crystal; system; method; remark; log10(reaction probability per collision from the gas) at 300 °C, site blocking by the layer ignored
dissociation of adsorbed HCHO into adsorbed CH2 and O on CH2CHCHCH2-precovered Ru(0001) (2.0 CH2CHCHCH2 per nm²); periodic surface cell of 1.02 square nanometres; harmonic transition-state theory on rev-vdW-DF2; "this method missed its lab check on clean surfaces' barriers; any barrier to entering the layer is left out"; -0.1